formula; symmetry; case; functional; remark; result
Ca2ZrPd9; P4/mmm; neutral Pd vacancy (site 2 of 4), 24-atom cell; HSE12s; -; D(E) averaged from about 0.4 eV below to about 0.4 eV above EF 0.258 states/eV per atom
KGeF3; -; thin film exposing the (100) face, about 14 Å thick (on the ordered crystal's own axes), with Na for the outermost K; DFT-r2SCAN; -; valence band maximum below the vacuum level 6.21 eV
ZnCo2Y2; P4/mbm, #127; Li_{Zn}, 1 in 6; HISS; doubtful: it relaxed to a cell whose proportions differ from the given one's by over 8%; "D(E) averaged from about 0.4 eV below to about 0.4 eV above EF 0.406 states/eV per atom; spin polarization ratio near the Fermi energy 3.57 %; net magnetic moment of the simulation cell (spin only) 10.65 μ_B; largest atomic spin magnetic moment 1.822 μ_B"
ZnRh2Ge(110) surface; Fm-3m, #225; 6.3 Å film; DFT-PBEsol; -; vacuum work function 4.86 eV
BaH4O3; Pmc21, #26; neutral V_{H} (site 3 of 3), 32-atom cell; DFT-r2SCAN; -; calculated occupied-unoccupied gap 1.594 eV
Al3B2As5(100) surface; Imm2, #44; 5.6 Å film; DFT-PBEsol; -; E_surf 0.88 J m-2
W5Nb3; Im-3m, #229; -; DFT-PBEsol; -; D(E) averaged from about 0.4 eV below to about 0.4 eV above EF 0.516 states/eV per atom
Pt3IrLa2Si4; P-4m2, #115; neutral C_{i}, 40-atom cell; DFT-r2SCAN; -; displacement d_max of the most displaced host atom 0.367 Å
InCdCsP2(100) surface; C2/m, #12; 20.5 Å film; MACE-MPA-0+D3(BJ) (machine-learned potential); -; E_surf 0.45 J m-2
SrB2S4; P2/m; As substituting for S (site 1 of 2), 1 in 16; DFT-HSE06; -; "calculated widest DOS gap near the Fermi level EF 1.431 eV; calculated occupied-unoccupied gap 1.317 eV; net magnetic moment of the simulation cell (spin only) 1 μ_B; largest atomic spin magnetic moment 0.359 μ_B"
SrCsCl3(100) surface; P4/mbm, #127; 11.6 Å film; PET-OMAD-S (machine-learned potential); -; E_surf 0.22 J m-2
PuOBr(100) surface; P4/nmm, #129; 10.1 Å film; DFT-HSE06; doubtful: it includes the strain energy of another functional's geometry; E_surf 0.51 J m-2
CaMg5As4; P-3m1; (11-20) surface, 8.6 Å film; DFT-HSE06; -; E_vac − E_CBM 3.17 eV
NiRu4Y5; P4/mmm, #123; -; r2SCAN+rVV10; -; volume per atom 19.2 A^3/atom
Mo4S5Se2Te; Pm, #6; two-dimensional structure, 1 layer; rVV10; -; energy of cleavage 0.45 J m-2
Zn2BeTe3(11-20) surface; P3m1, #156; 4.2 Å film; DFT-r2SCAN; -; E_surf 0.26 J m-2
Mo4TaTi(010) surface; Cmmm, #65; 14.3 Å film; DFT-r2SCAN; -; E_surf 4.05 J m-2
AuZr8(100) surface; I4/mmm, #139; 14.3 Å film; HISS; -; D(E) averaged from about 0.2 eV below to about 0.2 eV above EF 0.789 states/eV per atom
CoRuMgGe; F-43m, #216; neutral Ge_{Ru}, 32-atom cell; DFT-r2SCAN; -; "mean outward displacement of first-shell atoms from the defect site 0.095 Å; displacement d_max of the most displaced host atom 0.150 Å"
PbN3Cl; P21/m, #11; neutral V_{N} (site 1 of 3), 40-atom cell; DD-RSH-CAM; -; "calculated widest DOS gap near the Fermi level EF 2.664 eV; calculated occupied-unoccupied gap 1.665 eV; net magnetic moment of the simulation cell (spin only) 1 μ_B; largest atomic spin magnetic moment 0.197 μ_B"
La6SbBi5; C2/m, #12; -; DFT-PBEsol; -; Bi–neighbour distance averaged over the 6 closest atoms 3.274 Å
AgAu3Sc2; -; thin film exposing the (110) face, about 12 Å thick; DFT-r2SCAN; -; calculated energy band gap 0.00 eV
Al4Ga2As5Sb; R3, #146; B_{Ga} (next to 4 As), 1 in 8; r2SCAN0; -; "calculated widest DOS gap near the Fermi level EF 2.276 eV; calculated occupied-unoccupied gap 2.276 eV"
TaKO3; Cmmm, #65; neutral V_{Ta}, 40-atom cell; M05-2X; -; "calculated occupied-unoccupied gap 6.416 eV; net magnetic moment of the simulation cell (spin only) 1 μ_B; largest atomic spin magnetic moment 0.407 μ_B"
Rb2Cu2HfTe4; C222; Bi substituting for Te, 1 in 16; DFT-PBEsol; -; "net magnetic moment of the simulation cell (spin only) 1 μ_B; largest atomic spin magnetic moment 0.185 μ_B"
PdZrSi; P31m, #157; Ga_{Si} (next to 6 Pd and 3 Zr), 1 in 9; AM05; doubtful: it includes the strain energy of another functional's geometry; energy of substitution 0.68 eV
Zn2Ag2TeO6; C2/m, #12; Ga_{Zn}, 1 in 8; optB88-vdW; -; "calculated widest DOS gap near the Fermi level EF 0.568 eV; calculated occupied-unoccupied gap 0.000 eV"
GeSi5C2; P3m1; N substituting for C (next to 4 Si), 1 in 8; GFN1-xTB (tight binding); -; D(E) averaged from about 0.4 eV below to about 0.4 eV above EF 0.226 states/eV per atom
SnCs2BrI3(100) surface; Immm, #71; 8.6 Å film; r2SCAN+D3(BJ); -; valence band maximum below the vacuum level 4.59 eV
BiLaO3; R-3, #148; -; DFT-r2SCAN; -; "a-axis lattice constant 6.318 Å; cell length c 14.93 Å; ρ 7.642 g/cm^3; mean nearest-neighbour distance 2.236 Å; minimum nearest-neighbour distance 2.203 Å"
NbHf2VC4; P-1, #2; B_{C} (next to 3 Hf, 1 Nb and 2 V), 1 in 16; DFT-r2SCAN; -; "a-axis lattice constant 3.178 Å; lattice parameter b 5.494 Å; cell length c 5.505 Å; average distance from the dopant site to its 6 nearest neighbors 2.273 Å; ΔV/V (per-atom volumes) 0.560 %"
HfRaO3; Pm-3m, #221; neutral Ra_{Hf}, 35-atom cell, from the pure elements; DFT-HSE06; doubtful: it includes the strain energy of another functional's geometry; formation energy 12.77 eV